First-principles data

At the r²SCAN level, YTi2Ga4 [I4/mmm, tetragonal] shows a mean Bader charge on yttrium atoms of 1.58 e, a mean Bader charge on titanium atoms of 1.03 e and a mean Bader charge on gallium atoms of -0.91 e.
According to r2SCAN+rVV10, copper(I) selenide [C2/m, monoclinic] has a spectral reflectance R(λ) at 450 nm of 35 %, a spectral reflectance R(λ) at 550 nm of 39 %, a spectral reflectance R(λ) at 633 nm of 44 % and a spectral reflectance R(λ) at 650 nm of 44 %.
According to r²SCAN, Ba6Ag2P [P21/c] has a ΔHf of -0.4 eV/atom.
According to r²SCAN, silver hexafluoroantimonate [P-31c, trigonal] has an ab-plane hole mass of 30 mₑ and a mh* along c of 6.4 mₑ.
According to r2SCAN+U+rVV10 shifted to the HSE06 gap, TlIn2TiBr6 [P-1, triclinic] has a calculated onset–gap separation (E_onset − E_gap) of 0.24 eV, a direct absorption onset at α = 10 μm⁻¹ of 3.56 eV, an α_direct at λ = 589 nm of 0.00 per μm and a theoretical maximum power conversion efficiency of a 0.5 μm thick solar cell from direct absorption of 10.2 %.
At the r2SCAN+U+rVV10 level, Fr2VCl5 [P4/mmm, tetragonal] shows a mean V spin magnetic moment including the spin polarization it induces of 2 Bohr magnetons.
At the r2SCAN shifted to the HSE06 gap level, Na7PaO6 [R3, rhombohedral] shows a static refractive index n(0) of 1.70, a high-frequency relative permittivity of 2.89, a real part of the complex refractive index at 589 nm of 1.73, a birefringence in the long-wavelength limit of 0.010, a 589 nm birefringence of 0.011 and an Abbe number Vd of 30.
According to r²SCAN, Bi6SeO12 [R-3, rhombohedral] has a bismuth 6s occupation number per atom of 1.7, a centroid of the occupied Bi 6s PDOS (E_VBM = 0) of -8.08 eV, a bismuth 6p occupation number per atom of 1.4, a centroid of the occupied Bi 6p PDOS (E_VBM = 0) of -3.59 eV, a selenium 4p occupation number per atom of 1.5 and a centroid of the occupied Se 4p PDOS (E_VBM = 0) of -6.16 eV.
At the r2SCAN with spin–orbit coupling level, RbLi6BiO6 [R-3m] shows a valence-band spin splitting Δv of 0.00 meV, a coefficient α of the SOC-induced valence-band spin splitting of 0.00 eV Å, a SOC-induced conduction-band spin splitting of 0.00 meV and a conduction-band spin-splitting coefficient α of 0.00 eV Å.
According to r2SCAN+rVV10, CsK2Au3As2 [R-3m, rhombohedral] has an arsenic 4s occupation number per atom of 1.7, a centroid of the occupied As 4s PDOS (E_VBM = 0) of -10.24 eV, an arsenic 4p occupation number per atom of 4.2 and a centroid of the occupied As 4p PDOS (E_VBM = 0) of -2.04 eV.
At the r²SCAN level, ScIr3B4 [P63/m] shows a wavelength at the reflectance minimum of 430 nm and a reflectance at the dip of 46 %.
At the r2SCAN+U level, CsNiInF6 [Imma, orthorhombic] shows a volume per atom of 17 Å³/atom.
At the r²SCAN level, BaCaTiO4 [P2_1/m, monoclinic] shows a K of 54.8 GPa.
According to HSE, Mg3O(OH)4 [P-3m1] has a calculated minimum direct energy gap of 5.84 eV and a calculated band gap in the presence of spin-orbit coupling of 5.83 eV.
According to r²SCAN, MgCu5Au6 [Immm] has a C_abs/V of a small sphere in water (400–700 nm) of 28 μm²/μm³ and a C_abs/V of a small sphere in water (700–1350 nm) of 1.2 μm²/μm³.
According to r²SCAN, Ti5RuZn4 [P4/mmm] has a bulk modulus of 129 GPa.
According to r²SCAN, Ti2Rh3Pd3 [Pmmm, orthorhombic] has a mean Ti Bader volume of 9.2 Å3, a mean Rh Bader volume of 16.2 Å3 and a mean Pd Bader volume of 15.9 Å3.
At the r²SCAN level, ScAg3Al2 [P6_3/mmc, hexagonal] shows a scandium 3d occupation number per atom of 2.0, a scandium 3d band centre (filled states only, Fermi level at zero) of -1.83 eV, a silver 4d occupation number per atom of 9.7, a silver 4d band centre (filled states only, Fermi level at zero) of -5.56 eV, an aluminum 3p occupation number per atom of 2.6 and an aluminum 3p band centre (filled states only, Fermi level at zero) of -3.19 eV.
At the r²SCAN level, YAu7Ga5 [Imm2, orthorhombic] shows an optical dielectric constant (real part, 633 nm) of -20 and an imaginary part of the relative permittivity at 633 nm of 22.
According to r²SCAN, Sc2PdSi3 [Fmmm] has a scandium 3d occupation number per atom of 1.9, a scandium 3d band centre (filled states only, Fermi level at zero) of -2.22 eV, a palladium 4d occupation number per atom of 9.3, a palladium 4d band centre (filled states only, Fermi level at zero) of -4.32 eV, a silicon 3p occupation number per atom of 3.1 and a silicon 3p band centre (filled states only, Fermi level at zero) of -3.89 eV.
According to r²SCAN, Y2ZnAl2 [P4/mbm, tetragonal] has a hyperbolic window width of 0.00 eV and a mean interband ε″ (800–2500 nm) of 37.
According to r2SCAN+rVV10, C16H22N2 [P-1, triclinic] has a conduction-band effective mass of 5.00 mₑ.
At the r2SCAN shifted to the HSE06 gap level, CaMg3SiN4 [I4_1/a, tetragonal] shows a direct absorption onset at α = 1 μm⁻¹ of 4.25 eV, a calculated onset–gap separation (E_onset − E_gap) of 0.55 eV, a direct absorption onset at α = 10 μm⁻¹ of 4.66 eV, an α_direct at λ = 589 nm of 0.00 per μm and a theoretical maximum power conversion efficiency of a 0.5 μm thick solar cell from direct absorption of 0.0 %.
At the r²SCAN level, ThMgGe2 [I4/mmm] shows a Drude plasma frequency of 2.16 eV, a √⟨v_F²⟩ of 7.02 ×10⁵ m/s, a λ × ρ0 of 79.4 ×10⁻¹⁶ Ω m², a smallest intraband plasma frequency of 0.90 eV, an ωp,max of 2.57 eV and a ρλ product along the best axis of 57.9 ×10⁻¹⁶ Ω m².